Within HSE06, tellurium on the sulfur site (Te_{S}) in Y4SnN2S (space group P-6m2, No. 187) (1 in every 4 substituted) is found to have a substitution energy E_sub of 2.53 eV. The (100) surface of TiIrAl2 (space group I-4m2) (11.7 Å film) was studied in PBEsol, where its calculated energy band gap equals 0.00 eV. AsS2 (space group C2, No. 5) was studied in rVV10, where its direction-averaged hole mass mh (harmonic mean) equals 0.523 m₀. Within HSEsol, a FeCr2S4(001) slab (space group C2/m, No. 12) (film thickness 5.1 Å) (remark: doubtful: this k-mesh is coarse for a metal) is found to have an electron work function of 5.65 eV.